Compound	Case	Functional	Remark	Result
otherwise H-terminated Si(001)-(2×1) with nonrebonded SB steps	reaction Ge2H6(g) → Ge2H5* + H* (dissociative adsorption) at two neighbouring atoms of a step's edge (bare Si and bare Si), 4.73 nm² supercell	r²SCAN+rVV10	-	ZPE shift of the forward reaction barrier, from the adsorbed state -0.04 eV; ZPE(TS) − ZPE(separated reactants) -0.04 eV; ZPE contribution to the adsorption energy of the precursor state before reaction 0.01 eV; ZPE correction to the reaction energy, separated reactants → product 0.04 eV
α-cristobalite SiO2(101) with 4.9 single silanols per nm²	reaction O-H* + GeCl4 → O-GeCl3* + HCl (first ligand exchange), 1.63 nm² cell	r²SCAN+rVV10	-	vibrational zero-point contribution to the energy barrier from the adsorbed state -0.01 eV; ΔZPE (separated reactants → transition state) 0.00 eV; zero-point vibrational energy (ZPVE) correction to the adsorption energy prior to reaction 0.01 eV; zero-point contribution to the reaction energy, with reactants and products each at infinite separation -0.12 eV
Si0.5Ge0.5(100)-(2×1):Cl (one Cl per dimer atom)	etch step (*Ge)(*Si)(*SiCl)GeCl + HCl(g) → (*Ge)(*SiCl)GeCl2 + *SiH (HCl breaking the Ge-Si back bond), at the Ge that starts bonded to Cl at 2.16, Si at 2.41, Si at 2.47 and Ge at 2.44 Å, whose 2.41 Å bond breaks, 1.22 nm² cell	r²SCAN+rVV10	one random arrangement of the alloy; other bonds change too	zero-point energy term ΔZPE in the reaction barrier from the adsorbed state -0.02 eV; ΔZPE (separated reactants → TS) 0.00 eV